First-principles data

Crystal, Space group, Case, Theory, Net p spin on the atom (in its PAW sphere) [electrons]
theta-alumina, C2/m, "complex of Ga incorporated on the Al sublattice and Mg incorporated on the Al sublattice (Ga_Al–Mg_Al), charge +1, spin 1, on the Al site with 4 O at a mean 1.77 Å and the Al site with 6 O at a mean 1.93 Å, about C1 symmetry, nucleus: O with 3 Al at 1.77 to 1.87 Å, 5.03 Å from the atom with the most spin", DFT-HSE06, 0.053